formula & space group & theory & remark & excess enthalpy over a mechanical mixture of Fm$\bar{3}$m CoSi$_{2}$ and Fm$\bar{3}$m NiSi$_{2}$ [meV atom⁻¹] \\
\hline
CoNiSi$_{4}$ & P4/mmm, no. 123 & TPSS & doubtful: it includes the strain energy of another functional's geometry & -41.97 \\